Calculated properties

Within DFT (r2SCAN), near-interface oxygen vacancy in a-La2O3/a-SiO2 (1.2 Å into the amorphous SiO2 from interface 1, total charge 0, reaction: Si-Si + H2O → Si-OH + H-Si) (remark: one path at one site in one model; a route with other bond changes is lower; not checked against measurements) is found to have an energy of the transition state with respect to the neutral site plus free H2O of 1.34 eV.